First-principles data

## triclinic CuY₂KBr₈ in P1̄
r2SCAN+rVV10 results
electric field gradient Vzz at Cu: -6.83 ×10²¹ V/m²
η of the EFG at Cu: 0.34
size of the Cu NMR quadrupolar coupling CQ: 36.3 MHz
highest Cu NQR frequency: 18.5 MHz

## orthorhombic Si₂CN₄ in Aea2
r2SCAN results
electric field gradient Vzz at Si: -0.76 ×10²¹ V/m²
η of the EFG at Si: 0.77
electric field gradient Vzz at C: -3.25 ×10²¹ V/m²
η of the EFG at C: 0.05

## monoclinic BiAgCsBr₅ in C2/c
r2SCAN+rVV10 results
electric field gradient Vzz at Cs: 5.74 ×10²¹ V/m²
η of the EFG at Cs: 0.90
size of the Cs NMR quadrupolar coupling CQ: 0.476 MHz
highest Cs NQR frequency: 0.093 MHz
electric field gradient Vzz at Ag: -3.80 ×10²¹ V/m²
η of the EFG at Ag: 0.59

## NaFeInF6 in P42nm
r2SCAN+U results
electric field gradient Vzz at In: 5.63 ×10²¹ V/m²
η of the EFG at In: 0.04
size of the In NMR quadrupolar coupling CQ: 105 MHz
highest In NQR frequency: 17.5 MHz

## trigonal PtZnAsO₆ in P3̄1c
r2SCAN results
electric field gradient Vzz at Zn: -0.64 ×10²¹ V/m²
η of the EFG at Zn: 0.00
size of the Zn NMR quadrupolar coupling CQ: 1.88 MHz
highest Zn NQR frequency: 0.563 MHz
electric field gradient Vzz at As: 3.30 ×10²¹ V/m²
η of the EFG at As: 0.00

## orthorhombic ZnY₂Ge₃ in Pnma
r2SCAN results
electric field gradient Vzz at Zn: 2.90 ×10²¹ V/m²
η of the EFG at Zn: 0.17
size of the Zn NMR quadrupolar coupling CQ: 8.55 MHz
highest Zn NQR frequency: 2.55 MHz

## tetragonal Rh₂ThGe₂ in I4/mmm
r2SCAN results
electric field gradient Vzz at Th: -11.4 ×10²¹ V/m²
η of the EFG at Th: 0.00
size of the Th NMR quadrupolar coupling CQ: 854 MHz
highest Th NQR frequency: 256 MHz
electric field gradient Vzz at Rh: -2.94 ×10²¹ V/m²
η of the EFG at Rh: 0.00

## rhombohedral CsBS₂ in R3̄c
r2SCAN+rVV10 results
electric field gradient Vzz at Cs: 1.59 ×10²¹ V/m²
η of the EFG at Cs: 0.80
size of the Cs NMR quadrupolar coupling CQ: 0.132 MHz
highest Cs NQR frequency: 0.026 MHz
electric field gradient Vzz at B: 2.35 ×10²¹ V/m²
η of the EFG at B: 0.39

## rhombohedral VRh₃Na₄S₈ in R3̄m
r2SCAN results
electric field gradient Vzz at Rh: 1.84 ×10²¹ V/m²
η of the EFG at Rh: 0.19
electric field gradient Vzz at V: 8.76 ×10²¹ V/m²
η of the EFG at V: 0.20
size of the V NMR quadrupolar coupling CQ: 11.0 MHz
highest V NQR frequency: 2.35 MHz

## triclinic NbNa₂RbBr₈ in P1̄
r2SCAN+rVV10 results
electric field gradient Vzz at Rb: -4.37 ×10²¹ V/m²
η of the EFG at Rb: 0.81
size of the Rb NMR quadrupolar coupling CQ: 14.1 MHz
highest Rb NQR frequency: 7.79 MHz
electric field gradient Vzz at Na: 1.18 ×10²¹ V/m²
η of the EFG at Na: 0.57

## SrAg2SnSe2S2 in C2
r2SCAN+rVV10 results
electric field gradient Vzz at Ag: -12.6 ×10²¹ V/m²
η of the EFG at Ag: 0.81
electric field gradient Vzz at Sr: -1.95 ×10²¹ V/m²
η of the EFG at Sr: 0.22
size of the Sr NMR quadrupolar coupling CQ: 14.4 MHz
highest Sr NQR frequency: 2.39 MHz

## KNa2AsS4 in I-42m
r2SCAN+rVV10 results
electric field gradient Vzz at K: -1.12 ×10²¹ V/m²
η of the EFG at K: 0.00
size of the K NMR quadrupolar coupling CQ: 1.64 MHz
highest K NQR frequency: 0.818 MHz
electric field gradient Vzz at Na: 1.57 ×10²¹ V/m²
η of the EFG at Na: 0.00

## BaEuCu2Te2F2 in P4mm
r2SCAN results
electric field gradient Vzz at Ba: 0.40 ×10²¹ V/m²
η of the EFG at Ba: 0.00
size of the Ba NMR quadrupolar coupling CQ: 2.27 MHz
highest Ba NQR frequency: 1.14 MHz
electric field gradient Vzz at Eu: 7.46 ×10²¹ V/m²
η of the EFG at Eu: 0.00

## C6H12CaO12S2 in P-1
r2SCAN+rVV10 results
electric field gradient Vzz at Ca: -1.84 ×10²¹ V/m²
η of the EFG at Ca: 0.61
size of the Ca NMR quadrupolar coupling CQ: 1.82 MHz
highest Ca NQR frequency: 0.375 MHz

## kesterite-type copper cobalt tin selenide
r2SCAN results
electric field gradient Vzz at Se: 24.7 ×10²¹ V/m²
η of the EFG at Se: 0.08

## rhombohedral CrCaF₆ in R3̄
r2SCAN+U results
electric field gradient Vzz at Ca: -0.39 ×10²¹ V/m²
η of the EFG at Ca: 0.00
size of the Ca NMR quadrupolar coupling CQ: 0.381 MHz
highest Ca NQR frequency: 0.082 MHz
electric field gradient Vzz at Cr: 10.7 ×10²¹ V/m²
η of the EFG at Cr: 0.00

## tetragonal Ca₄SrBa₁₅ in P4/mmm
r2SCAN results
electric field gradient Vzz at Sr: 1.66 ×10²¹ V/m²
η of the EFG at Sr: 0.00
size of the Sr NMR quadrupolar coupling CQ: 12.3 MHz
highest Sr NQR frequency: 2.05 MHz

## orthorhombic Ni₃B (trinickel boride) in Pnma
r2SCAN results
electric field gradient Vzz at B: -0.38 ×10²¹ V/m²
η of the EFG at B: 0.28
size of the B NMR quadrupolar coupling CQ: 0.378 MHz
highest B NQR frequency: 0.191 MHz

## monoclinic ZrPu₂Rb₂Te₆ in C2/m
r2SCAN+rVV10 results
electric field gradient Vzz at Rb: -2.98 ×10²¹ V/m²
η of the EFG at Rb: 0.21
size of the Rb NMR quadrupolar coupling CQ: 9.61 MHz
highest Rb NQR frequency: 4.84 MHz
electric field gradient Vzz at Zr: -1.24 ×10²¹ V/m²
η of the EFG at Zr: 0.90

## monoclinic Ga₂Rh₈V in C2/m
r2SCAN results
electric field gradient Vzz at V: -0.70 ×10²¹ V/m²
η of the EFG at V: 0.63
size of the V NMR quadrupolar coupling CQ: 0.882 MHz
highest V NQR frequency: 0.181 MHz
electric field gradient Vzz at Ga: -3.35 ×10²¹ V/m²
η of the EFG at Ga: 0.29

## triclinic MnHCl₃ in P1̄
r2SCAN+U+rVV10 results
electric field gradient Vzz at Mn: 2.42 ×10²¹ V/m²
η of the EFG at Mn: 0.36
size of the Mn NMR quadrupolar coupling CQ: 19.3 MHz
highest Mn NQR frequency: 5.65 MHz
electric field gradient Vzz at H: 1.82 ×10²¹ V/m²
η of the EFG at H: 0.02

## triclinic CuAg₂YF₈ in P1̄
r2SCAN+U results
electric field gradient Vzz at Ag: 10.6 ×10²¹ V/m²
η of the EFG at Ag: 0.64
electric field gradient Vzz at Y: 5.45 ×10²¹ V/m²
η of the EFG at Y: 0.86
electric field gradient Vzz at Cu: -16.2 ×10²¹ V/m²
η of the EFG at Cu: 0.09

## hexagonal Zr₅Hf in P6/mmm
r2SCAN results
electric field gradient Vzz at Hf: -5.56 ×10²¹ V/m²
η of the EFG at Hf: 0.00
size of the Hf NMR quadrupolar coupling CQ: 453 MHz
highest Hf NQR frequency: 97.0 MHz

## triclinic C₁₆H₁₅CdClN₂O₂S in P1̄
r2SCAN+rVV10 results
electric field gradient Vzz at Cl: -6.37 ×10²¹ V/m²
η of the EFG at Cl: 0.81
size of the Cl NMR quadrupolar coupling CQ: 12.6 MHz
highest Cl NQR frequency: 6.94 MHz